Computed values

Within hybrid DFT (HSE06), an O-for-As substitution in Ga3CuAs2Te2 [P-4m2] is found to have an E(+/-) - E_VBM of 0.34 eV and an E_CBM - E(+/-) of 0.59 eV.

A H vacancy defect in K2Zn(H2P2O7)2·2H2O [P-1] (Wyckoff position 2i (0.45, 0.23, 0.43)) was studied in hybrid DFT (HSE06), where its E(+/0) - E_VBM equals 1.44 eV, its E_CBM - E(+/0) equals 5.70 eV, its E(0/-) - E_VBM equals 1.72 eV and its E_CBM - E(0/-) equals 5.42 eV.

Within r²SCAN with HSE06 band edges, Fe on Hf's site in Hf2ON2 [P1] (site 1a at 0.53 0.76 0.72) (remark: further charges may be stable) is found to have an E(+/0) - E_VBM of 0.39 eV.

A Ba-on-Sr antisite defect in barium strontium oxide Ba2SrO3 [Immm] was studied in r²SCAN with HSE06 band edges, where its E(+/0) - E_VBM equals 0.07 eV.

Within r²SCAN with HSE06 band edges, a Ta-on-Al antisite defect in aluminum tantalum oxide AlTaO4 [Pbcn] (remark: further charges may be stable) is found to have an E(0/2-) - E_VBM of 4.61 eV and an E_CBM - E(0/2-) of 0.35 eV.

Sb vacancy in Ba3Sb2O [Pbam] (site 4h at 0.11 0.98 0.5) was studied in DD-RSH-CAM (remark: further charges may be stable), where its E(+/0) - E_VBM equals 0.95 eV and its E_CBM - E(+/0) equals 0.16 eV.

An O vacancy defect in Ba5P2O2 [Ima2] (4a position with (x, y, z) = (0, 0, 0.4)) was studied in r²SCAN+rVV10 with HSE06 band edges, where its E(2+/+) - E_VBM equals 0.52 eV, its E_CBM - E(2+/+) equals 1.34 eV, its E(+/0) - E_VBM equals 1.49 eV, its E_CBM - E(+/0) equals 0.38 eV and its E_CBM - E(0/-) equals 0.11 eV.

A Cr-for-Zn substitution in BaZn2As2O8 [P2_1/c] (4e site (0.08, 0.69, 0.06)) was studied in r²SCAN with HSE06 band edges (remark: further charges may be stable), where its E(3+/2+) - E_VBM equals 0.11 eV.